{"formula": "MnFe2Co4Pt2", "sg": "P3m1", "case": "-2% biaxial strain in the (0001) plane", "xc": "HISS", "computed bandgap energy [eV]": 0.00}
{"formula": "Hg1 Pb5 Se1 Te5", "sg": "P3m1, no. 156", "xc": "TASK", "harmonic mean of the directional hole effective masses [mₑ]": 0.856}
{"formula": "Al3 B1 Ga1 P5", "sg": "Cm, no. 8", "case": "[001] axis strained uniaxially by +1%", "xc": "DFT-PBEsol", "effective mass of electrons [mₑ]": 0.33}
{"formula": "Ge1 Mg2 Se4", "sg": "Fd-3m, no. 227", "xc": "DFT (LDA)", "remark": "doubtful: it includes the strain energy of another functional's geometry", "E_form [eV per atom]": -0.75}